Calculations on NiCo₃Hf₆Si₆ (space group Cm) with GGA-PBEsol yield a cell volume per atom of 15 Å3/atom. Calculations on a (010) surface slab of Pt₂LaGeSi (about 11 Å thick ({100} on the underlying tetragonal axes)) with GGA-PBEsol yield a workfunction of 4.1 eV. Calculations on a (110) slab of NiCo₂FeB₂ (space group Fmm2) (7.2 Å film) with GGA-PBEsol yield an average nearest-neighbor distance ⟨dNN⟩ of 2.022 Å, a distance between the top and bottom atomic planes of the slab of 6.188 Å and a closest atom–atom distance of 1.935 Å. With r2SCAN meta-GGA, we obtain for Y substituting for Sc in LiSc2Pt (space group Fm-3m) (1 in 16) a length of lattice vector a of 6.619 Å, an average distance from the dopant site to its 8 nearest neighbors of 2.933 Å and an atomic volume change ΔΩ/Ω0 of 1.424 %. With r2SCAN meta-GGA, we obtain for Re-site Nb in rhenium trioxide (space group P6₃22) (under +1.5% of biaxial strain in the (0001) plane, 1 in 6) an average DOS within approximately ±0.4 eV of the Fermi level of 0.248 states/eV per atom. With PET-MAD-S 1.6 (machine-learned potential), we obtain for Al₂Sc₃N₅ (space group C2/m) a cell volume per atom of 10 Å3/atom. With GGA-PBE, we obtain for PbSc₂ (space group P6₃/mmc) a cell volume per atom of 24 Å3/atom. With DFT-LDA, we obtain for CdCsI₂Br (space group P4/mmm) a cell volume per atom of 37 Å3/atom.